First-principles data

1. CaLa$_3$Co (C2/m, monoclinic): r2SCAN ΔH$_f$ 0.04 eV per atom
2. TlCr$_2$Br$_6$ (P-31m, trigonal): r²SCAN+U+rVV10 occupied Br 4p band centre relative to E$_F$ -3.63 eV
3. BaSr$_3$Pd (I4mm, tetragonal): r²SCAN+rVV10 (remark: metallic, and in good metals electrons carry most of the heat) Pugh ratio (K/G) 1.53, speed of longitudinal sound waves 2.80 km/s, transverse acoustic velocity 1.65 km/s, average elastic wave velocity v$_m$ 1.83 km/s, Debye characteristic temperature 151 K, minimum lattice thermal conductivity κ$_{min}$ 0.26 W m⁻¹ K⁻¹
4. Ta2MnAl3 (R-3m): r2SCAN (remark: metallic, and in good metals electrons carry most of the heat) Pugh ratio (K/G) 1.29, speed of longitudinal sound waves 6.02 km/s, transverse acoustic velocity 3.72 km/s, average elastic wave velocity v$_m$ 4.10 km/s, Debye characteristic temperature 493 K, minimum lattice thermal conductivity κ$_{min}$ 1.2 W m⁻¹ K⁻¹